DFT results

free-standing (011) slab of polar orthorhombic (Pca21) ZrO<sub>2</sub> with 8 cation layers, polar axis [001], adsorbed species: OH⁻ (positive face) and H⁺ (negative face), 2 each per 38 Å² by LDA on r2SCAN+rVV10 geometries (remark: not checked against measurements; includes the effect of the field from its faces' net charge; the bare film is only metastable; it may have no barrier to the lower form; only metastable) → H<sub>2</sub>O adsorption energy per pair of charges placed on the faces, relative to the clean slab (negative if exothermic) -2.078 eV
t-HfO<sub>2</sub> (001) slab in vacuum (P42/nmc, 6 cation layers), 1 O removed from each face of the 25 Å² slab cell with 2 F added for each one, indexed using cell edges of 3.6, 3.6 and 5.2 Å by LDA on r2SCAN+rVV10 geometries (remark: not checked against measurements; the film left that phase as it relaxed, and what it became depends on the search; the bare film is only metastable) → oxygen-to-fluorine substitution energy of the bare film per O replaced by 2 F (reactant HF, byproduct H<sub>2</sub>O, negative if favorable) -3.233 eV
free-standing (101) slab of polar orthorhombic (Pca21) Hf<sub>0.5</sub>Zr<sub>0.5</sub>O<sub>2</sub> with 8 cation layers, polar axis c, Hf and Zr in alternate planes, with 1 × (O replaced by N on the positive face and H⁺ added on the negative face) per 37 Å² cell by one-shot HSE06 on r2SCAN+rVV10 orbitals and geometries (remark: not checked against measurements; the bare film is only metastable) → energy of reaction of NH<sub>3</sub> with the clean slab to give surface charges and H<sub>2</sub>O, per charge pair (negative if downhill) 0.194 eV